compound, system, theory, remark, result
pristine β-Ga2O3(010), "C atom (in C3H9Si; bonded to 3 H and Si; one of 3 alike) of the adsorbed product of the step SiMe3(NMe2) → SiMe3* + NMe2*, θ = 0.73 nm⁻²", r2SCAN on r2SCAN+rVV10 geometries, "the surface is metastable, as it has a lower form; the product may have lower forms", "ground-state QTAIM charge of C -0.79 e; net Bader charge of the core-ionized carbon atom, core-hole charge included -1.43 e; core-hole-induced increase in the adsorbate's Bader electron count (overestimates CT) 0.12; full span of initial-state C 1s XPS shifts within the set of like atoms (highest − lowest) 0.15 eV"
"bare Si(100), with buckled dimers (p(2×2))", "C atom (in C9H17HfN2; bonded to H, 2 C and Hf; one of 5 alike) of the adsorbed product of the step HfCp(NMe2)3 → Hf(C5H5)(NMe2)2* + NMe2*, coverage 0.85 per nm²", r2SCAN on r2SCAN+rVV10 geometries, the product may have lower forms, "ground-state QTAIM charge of C -0.24 e; net Bader charge of the core-ionized carbon atom, core-hole charge included -1.28 e; core-hole-induced increase in the adsorbate's Bader electron count (overestimates CT) 0.26; full span of initial-state C 1s XPS shifts within the set of like atoms (highest − lowest) 0.22 eV"
"dried a-SiO2 with strained, exposed Si atoms and 1.4 free OH groups per nm²", "C atom (bonded to 3 H and O) of intact adsorbed Hf(MeCp)2Me(OMe), θ = 0.69 nm⁻²", r2SCAN on r2SCAN+rVV10 geometries, "one small patch, and a learned potential made the glass; the surface is metastable, as it has a lower form", "ground-state QTAIM charge of C 0.39 e; net Bader charge of the core-ionized carbon atom, core-hole charge included -0.62 e; core-hole-induced increase in the adsorbate's Bader electron count (overestimates CT) 0.11"
Ru(0001) (clean surface), "C atom (in C2H5; bonded to 2 H and C, and to 2 Ru of the surface) of reacted EtI (split into C2H5 (on Ru) and I (on Ru)), θ = 0.99 nm⁻²", r2SCAN on r2SCAN+rVV10 geometries, other products may be lower, "ground-state QTAIM charge of C -0.24 e; net Bader charge of the core-ionized carbon atom, core-hole charge included -1.06 e; core-hole-induced increase in the adsorbate's Bader electron count (overestimates CT) 0.74"
Cu(111) (clean surface), "C atom (bonded to 3 H and O; one of 3 alike) of intact adsorbed Si(nPr)(OMe)3, θ = 0.67 nm⁻²", r2SCAN on r2SCAN+rVV10 geometries, -, "ground-state QTAIM charge of C 0.41 e; net Bader charge of the core-ionized carbon atom, core-hole charge included -0.65 e; core-hole-induced increase in the adsorbate's Bader electron count (overestimates CT) 0.35; full span of initial-state C 1s XPS shifts within the set of like atoms (highest − lowest) 0.33 eV"
clean RuAl(110), "C atom (bonded to H, 2 C and Ni; one of 2 alike) of intact adsorbed NiCp2, θ = 1.00 nm⁻²", r2SCAN on r2SCAN+rVV10 geometries, "partly dissociated, with a bond stretched by over 18%", "ground-state QTAIM charge of C -0.18 e; net Bader charge of the core-ionized carbon atom, core-hole charge included -1.23 e; core-hole-induced increase in the adsorbate's Bader electron count (overestimates CT) 0.84; full span of initial-state C 1s XPS shifts within the set of like atoms (highest − lowest) 0.25 eV"
bare AlN(10-10), "C atom (bonded to 3 H and Al, and to Al of the surface) of intact adsorbed AlMe3, coverage 1.08 per nm²", r2SCAN on r2SCAN+rVV10 geometries, "at best metastable, as a reacted form is lower", "ground-state QTAIM charge of C -0.92 e; net Bader charge of the core-ionized carbon atom, core-hole charge included -1.46 e; core-hole-induced increase in the adsorbate's Bader electron count (overestimates CT) 0.16"
Mo(110) (clean surface), "C atom (bonded to 3 H and C) of intact adsorbed BuOH, θ = 0.89 nm⁻²", r2SCAN on r2SCAN+rVV10 geometries, -, ground-state QTAIM charge of C 0.04 e